Calculated properties

1. [MoO3(C6H5O)(OH)]²⁻(aq), trigonal bipyramidal, singlet, ligand bound by 1 phenolic O; ligand, in any protonation state: phenolate: B3LYP-D4/C-PCM with 12 explicit outer waters mean bond length from Mo to the ligand's phenolic O 2.086 Å, mean bond length from Mo to oxo 1.763 Å, mean bond length from Mo to hydroxide 2.011 Å, number of hydrogen bonds donated to the outer waters 1, number of hydrogen bonds accepted from the outer waters 8